HSE06-D3(BJ)//r²SCAN+rVV10 run on amorphous SiO2 with 4.1 OH/nm², reaction OH* + CF3C2H4SH → C3H4F3S* + H2O, 1.45 nm² cell (remark: r2SCAN+rVV10 missed its lab check on barriers; an unconfirmed saddle; one patch of a glass that a learned potential made; the slab has a lower form) finished: surface reaction barrier starting from the adsorbed state = 1.43 eV, ΔE_TS (vs. separated reactants) = 0.67 eV
r²SCAN+rVV10 run on Si(111), with one H on each top Si atom, etch step (*Si)3SiH + I(g) → (*Si)3Si• + HI(g) (I• taking H), 1.15 nm² cell (remark: this method missed its lab check on barriers; semilocal DFT tends to lower or remove radicals' barriers; the saddle may be that of another motion) finished: E_act (adsorbed reactants → TS) = 0.39 eV, overall activation barrier including desorption (largest uphill energy difference from any state to a later one) = 0.57 eV